First-principles data

We ran OFR2 on InGa4AsSb4 (R3m) and found that its theoretical band-gap energy is 0.00 eV. We ran r2SCAN0 on InGaAs2 (P3m1) and found that its theoretical band-gap energy is 1.23 eV. In experiments on Ga0.5In0.5As (alloy, F-43m), the band gap is 0.81 eV. We ran r2SCAN+D3(BJ)-ATM on Sr2ScNbO6 (R-3) and found that its theoretical band-gap energy is 3.55 eV. We ran HSE06 on LuTa2Ge2 (I4/mmm) and found that its theoretical band-gap energy is 0.00 eV. We ran WC on TaNb2C (P63/mmc) and found that its theoretical band-gap energy is 0.00 eV. When SrGaB2S6 (R-3) is calculated with HSE06, the theoretical band-gap energy is 0.00 eV. We ran optB86b-vdW on InGa2BAs4 (R3m) (-1.6% biaxial strain in the (0001) plane) and found that its theoretical band-gap energy is 0.00 eV. When Ba2Ge3Si (P-6m2) is calculated with r²SCAN, the theoretical band-gap energy is 0.00 eV.